Simulation summary

## IrH(PF₃)₄ on PF₃-precovered Ir(111) (1.9 PF₃/nm²), simulation cell of 1.61 nm² in the surface plane
optB88-vdW//rev-vdW-DF2 results
remark: the same calculation in rev-vdW-DF2 missed its lab check on clean surfaces; an adsorbed state may be short-lived; only a state on top of the layer, and a chemisorbed one may have been missed
energy of adsorption (negative = exothermic): -1.09 eV

## atomic I adsorbed on Si-terminated Mo3Si(110) precovered with 3.7 N(CH3)2 per nm², 1.35 nm² cell
RPBE//rev-vdW-DF2 results
remark: the same calculation in rev-vdW-DF2 missed its lab check on clean surfaces; the search may have missed a lower arrangement of the layer
energy of adsorption (negative = exothermic): -1.85 eV
change in adsorption energy relative to the clean surface (positive = weaker binding): 0.17 eV

## EtSH adsorbed on bare amorphous HfO2, undissociated, 0.84 molecules/nm²
r2SCAN+rVV10 results
remark: not checked against measurements; one small patch, and a learned potential made the glass; at best metastable, as a reacted form is lower in r2SCAN+rVV10
adsorption energy, defined as E(adsorbate/surface) − E(surface) − E(free adsorbate): -1.55 eV

## SiMe3(NMe2) adsorbed on bare tetragonal SrTiO3(001), TiO2-ended, coverage 0.83 per nm², intact
ωB97M-V//r2SCAN+rVV10 results
remark: not checked against measurements; the real surface's reconstruction is left out; at best metastable, as a reacted form is lower in r2SCAN+rVV10
adsorption energy, defined as E(adsorbate/surface) − E(surface) − E(free adsorbate): -1.74 eV

## SiH2Cl2 adsorbed on Ru/Si-terminated CsCl-type RuSi(110) precovered with 3.1 PF3 per nm², 0.97 nm² cell
rev-vdW-DF2 results
remark: this method missed its lab check on clean surfaces; it may split as it lands
energy of adsorption (negative = exothermic): -1.25 eV

## Al(C2H5)2(acac) adsorbed on Al/Cu-terminated θ-CuAl2(101), acac: acetylacetonate
rev-vdW-DF2 results
remark: this method missed its lab check
energy of adsorption (negative = exothermic): -1.23 eV
ΔE_form (ref. Al(s), CH₄(g), H₂O(g), H₂(g)): 5.00 eV

## HI adsorbed on the mixed aluminum/rhodium-terminated (110) face of RhAl already covered with 4.9 iodine atoms per square nanometer, simulation cell of 1.01 nm² in the surface plane
rev-vdW-DF2 results
remark: this method missed its lab check on clean surfaces; an adsorbed state may be short-lived
energy of adsorption (negative = exothermic): -0.30 eV

## aniline adsorbed on GaN(0001), with three Cl for every four top Ga atoms, undissociated, 0.95 molecules/nm²
ωB97M-V//r2SCAN+rVV10 results
remark: not checked against measurements; the slab has an unscreened polarization field; a bond of the surface opens
adsorption energy, defined as E(adsorbate/surface) − E(surface) − E(free adsorbate): -0.85 eV

## Cl-precovered (10.3 atoms/nm²), Si-terminated C54-TiSi₂(111) with adsorbed H₂, simulation cell of 1.36 nm² in the surface plane
rev-vdW-DF2 results
remark: this method missed its lab check on clean surfaces; the surface itself rearranges; the layer rearranges into a lower form than its reference; an adsorbed state may be short-lived; the layer has a lower arrangement that the search missed; may include a further rebuilding of the surface
energy of adsorption (negative = exothermic): -0.09 eV
change in adsorption energy relative to the clean surface (positive = weaker binding): -0.03 eV

## 1,3-cyclohexadiene on N(CH₃)₂-precovered Mo(110), 3.6 N(CH₃)₂ per nm², 1.12 nm² cell, chd: 1,3-cyclohexadiene
rev-vdW-DF2 results
remark: this method missed its lab check on clean surfaces; the layer rearranges into a higher form than its reference, and a lower one may exist
energy of adsorption (negative = exothermic): -1.18 eV
change in adsorption energy relative to the clean surface (positive = weaker binding): 1.49 eV

## Ru(EtCp)2 adsorbed on bare GaAs(110), undissociated, 0.74 molecules/nm²
HSE06-D3//r2SCAN+rVV10 results
remark: the same calculation in r2SCAN+rVV10 missed its lab check
adsorption energy, defined as E(adsorbate/surface) − E(surface) − E(free adsorbate): -1.08 eV

## NH₂ on an amorphous Ta₂O₅ film surface with [OH] = 4.7 nm⁻², undissociated, 0.79 molecules/nm²
r2SCAN+rVV10 results
remark: not checked against measurements; one small patch, and a learned potential made the glass; the surface is metastable, as it has a lower form; at best metastable, as a reacted form is lower in r2SCAN+rVV10
adsorption energy, defined as E(adsorbate/surface) − E(surface) − E(free adsorbate): -0.95 eV

## GaMe3 adsorbed on bare rutile GeO2(110), undissociated, 0.93 molecules/nm²
rev-vdW-DF2//r2SCAN+rVV10 results
remark: not checked against measurements; depends on the slab's thickness; at best metastable, as a reacted form is lower in r2SCAN+rVV10
adsorption energy, defined as E(adsorbate/surface) − E(surface) − E(free adsorbate): -0.78 eV

## O₂ on CH₂CHCH₂-precovered Ru(0001) (2.9 CH₂CHCH₂/nm²), simulation cell of 1.02 nm² in the surface plane
optB88-vdW//rev-vdW-DF2 results
remark: the same calculation in rev-vdW-DF2 missed its lab check on clean surfaces; an adsorbed state may be short-lived
energy of adsorption (negative = exothermic): -2.45 eV

## Al(C2H5)Cl2 adsorbed on Al-terminated Ni2Al3(10-11)
optB88-vdW//rev-vdW-DF2 results
remark: the same calculation in rev-vdW-DF2 missed its lab check
energy of adsorption (negative = exothermic): -2.51 eV
ΔE_form (ref. Al(s), CH₄(g), HCl(g), H₂(g)): -3.51 eV

## NO adsorbed on Si(100)-(2×1), with one NH2 and one H on each dimer, and every NH2 on the same side of the row, coverage 0.85 per nm², intact
ωB97M-V//r2SCAN+rVV10 results
remark: not checked against measurements; at best metastable, as a reacted form is lower in r2SCAN+rVV10
adsorption energy, defined as E(adsorbate/surface) − E(surface) − E(free adsorbate): -0.11 eV

## adsorbed O₃ on Cu(100) with a c(2×2) Cl overlayer at 0.5 ML coverage in four-fold hollow sites, undissociated, 0.99 molecules/nm²
vdW-DF2 results
remark: not checked against measurements; at best metastable, as a reacted form is lower in r2SCAN+rVV10; a bond of the surface opens
adsorption energy, defined as E(adsorbate/surface) − E(surface) − E(free adsorbate): -0.88 eV

## SiHMe3 adsorbed on bare In0.5Ga0.5As(110), undissociated, 0.69 molecules/nm²
RPBE-D3//r2SCAN+rVV10 results
remark: the same calculation in r2SCAN+rVV10 missed its lab check; the alloy is an ordered stand-in
adsorption energy, defined as E(adsorbate/surface) − E(surface) − E(free adsorbate): -0.55 eV

## Al(N(CH3)2)3 adsorbed on Al/Sc-terminated Al3Sc(111) precovered with 2.0 (MeCp) per nm², simulation cell of 2.03 nm² in the surface plane
r2SCAN+rVV10//rev-vdW-DF2 results
remark: the same calculation in rev-vdW-DF2 missed its lab check on clean surfaces; the surface itself rearranges
energy of adsorption (negative = exothermic): -1.61 eV
change in adsorption energy relative to the clean surface (positive = weaker binding): 0.52 eV

## atomic Cl adsorbed on Si-terminated NiSi2(111) precovered with 3.5 N(CH3)2 per nm², 1.15 nm² cell
optB88-vdW//rev-vdW-DF2 results
remark: the same calculation in rev-vdW-DF2 missed its lab check on clean surfaces
energy of adsorption (negative = exothermic): -3.46 eV
change in adsorption energy relative to the clean surface (positive = weaker binding): 0.11 eV

## Ni(iPr-amd)2 adsorbed on Ni/Si-terminated NiSi(111) precovered with 3.9 CH3 per nm², 1.54 nm² cell, iPr-amd: N,N'-diisopropylacetamidinate
optB88-vdW//rev-vdW-DF2 results
remark: the same calculation in rev-vdW-DF2 missed its lab check on clean surfaces; an adsorbed state may be short-lived
energy of adsorption (negative = exothermic): -1.52 eV

## MeOH adsorbed on bare monoclinic ZrO2(001), undissociated, 0.93 molecules/nm²
RPBE-D3//r2SCAN+rVV10 results
remark: the surface is metastable, as it has a lower form; at best metastable, as a reacted form is lower in r2SCAN+rVV10
adsorption energy, defined as E(adsorbate/surface) − E(surface) − E(free adsorbate): -1.21 eV

## AlH(CH3)Cl adsorbed on Al-terminated NiAl(100)
RPBE//rev-vdW-DF2 results
remark: the same calculation in rev-vdW-DF2 missed its lab check
energy of adsorption (negative = exothermic): -1.86 eV
ΔE_form (ref. Al(s), CH₄(g), HCl(g), H₂(g)): -1.85 eV

## HI on Si-terminated tetragonal WSi₂(112) in the presence of preadsorbed fluorine (14.5 × 10¹⁴ atoms/cm²), simulation cell of 1.24 nm² in the surface plane
r2SCAN+rVV10//rev-vdW-DF2 results
remark: the same calculation in rev-vdW-DF2 missed its lab check on clean surfaces; the surface itself rearranges; the layer rearranges into a lower form than its reference; the layer has a lower arrangement that the search missed; may include a further rebuilding of the surface
energy of adsorption (negative = exothermic): -0.27 eV

## pyridine adsorbed on bare Ag(111), coverage 0.87 per nm², intact
vdW-DF2 results
remark: the same calculation in r2SCAN+rVV10 missed its lab check
adsorption energy, defined as E(adsorbate/surface) − E(surface) − E(free adsorbate): -0.51 eV

## O2 adsorbed on bare InAs(110), coverage 0.64 per nm², intact
HSE06-D3//r2SCAN+rVV10 results
remark: the same calculation in r2SCAN+rVV10 missed its lab check; a bond of the surface opens
adsorption energy, defined as E(adsorbate/surface) − E(surface) − E(free adsorbate): -0.49 eV

## SiMe2(NMe2)2 adsorbed on θ-TaN(0001), with a full layer of NH in the places of the next N, coverage 1.12 per nm², intact
rev-vdW-DF2 results
remark: not checked against measurements; an idealized termination
adsorption energy, defined as E(adsorbate/surface) − E(surface) − E(free adsorbate): -0.54 eV

## SiCl₄ adsorbed on the Si-terminated NbSi₂(101̄2) surface pre-covered by 5.2 I nm⁻², simulation cell of 1.53 nm² in the surface plane
rev-vdW-DF2 results
remark: this method missed its lab check on clean surfaces
energy of adsorption (negative = exothermic): -0.46 eV
change in adsorption energy relative to the clean surface (positive = weaker binding): -0.05 eV

## N₂ on Si/Ti-terminated Ti₅Si₃(0001)
r2SCAN+rVV10//rev-vdW-DF2 results
remark: the same calculation in rev-vdW-DF2 missed its lab check; run without spin, with rev-vdW-DF2's change with spin added; the program warned about an electronic state
energy of adsorption (negative = exothermic): -2.58 eV
ΔEf [NH₃(g)/H₂(g) reference]: -0.59 eV

## Zr(NMe2)4 adsorbed on α-cristobalite SiO2(101) with 4.9 F per nm², undissociated, 0.61 molecules/nm²
rev-vdW-DF2//r2SCAN+rVV10 results
remark: not checked against measurements; at best metastable, as a reacted form is lower in r2SCAN+rVV10
adsorption energy, defined as E(adsorbate/surface) − E(surface) − E(free adsorbate): -0.65 eV

## ZnEt2 adsorbed on hydroxylated α-Al2O3(0001), with 5.1 terminal OH and 5.1 bridging OH per nm², undissociated, 0.73 molecules/nm²
RPBE-D3//r2SCAN+rVV10 results
remark: not checked against measurements
adsorption energy, defined as E(adsorbate/surface) − E(surface) − E(free adsorbate): -0.62 eV

## iPrOH adsorbed on bare β-Si3N4(0001), undissociated, 0.67 molecules/nm²
RPBE-D3//r2SCAN+rVV10 results
remark: not checked against measurements; the surface is metastable, as it has a lower form; at best metastable, as a reacted form is lower in r2SCAN+rVV10
adsorption energy, defined as E(adsorbate/surface) − E(surface) − E(free adsorbate): -0.64 eV